Q: What does r²SCAN give for Ta2FeRuAs2 (space group Pm)?
A: The nearest neighbours (Ta–Fe) is 2.42 Å, the nearest neighbours (Fe–As) is 2.43 Å and the nearest neighbours (Ta–Ru) is 2.53 Å.

Task: estimate the r²SCAN result for KHfON (space group Pca2_1, No. 29).
Answer: nearest neighbours (Hf–O) 1.91 Å, nearest neighbours (Hf–N) 2.06 Å and nearest neighbours (K–O) 2.65 Å

Task: estimate the r²SCAN result for Au5InSb (space group P4/mmm, No. 123).
Answer: nearest neighbours (Au–Sb) 2.89 Å and nearest neighbours (Au–In) 2.93 Å

Task: estimate the r²SCAN result for ordered Ba0.3Ca0.7 (space group C2/m, No. 12).
Answer: nearest neighbours (Ca–Ca) 3.89 Å and nearest neighbours (Ba–Ca) 3.96 Å

Q: What does r²SCAN give for K2NaGdF6 (space group Fm-3m, No. 225)?
A: The nearest neighbours (Gd–F) is 2.19 Å, the nearest neighbours (Na–F) is 2.21 Å and the nearest neighbours (K–F) is 3.12 Å.

Task: estimate the r2SCAN+rVV10 result for ZnInAlTe2Se2 (space group C2, No. 5).
Answer: nearest neighbours (Al–Se) 2.42 Å, nearest neighbours (Zn–Se) 2.51 Å, nearest neighbours (Al–Te) 2.62 Å and nearest neighbours (In–Se) 2.62 Å

Q: What does r2SCAN+rVV10 give for C4H5N3O2 (space group P2_1/c, No. 14)?
A: The nearest neighbours (H–N) is 1.05 Å, the nearest neighbours (C–H) is 1.08 Å, the nearest neighbours (C–O) is 1.22 Å and the nearest neighbours (C–N) is 1.32 Å.

Q: What does r²SCAN give for V2CoPd (space group P4/mmm, No. 123)?
A: The nearest neighbours (V–Co) is 2.52 Å and the nearest neighbours (Pd–Pd) is 2.66 Å.